{"compound": "fluorinated monoclinic ZrO2(001) surface with 7.5 bridging F atoms per nm²", "system": "surface F atom (bonded to 2 Zr; level with the surface's top heavy atom; one of 4 alike)", "method": "r2SCAN+rVV10", "length of the shortest fluorine–zirconium bond [Å]": 2.11, "largest bond length d(F–Zr) [Å]": 2.14}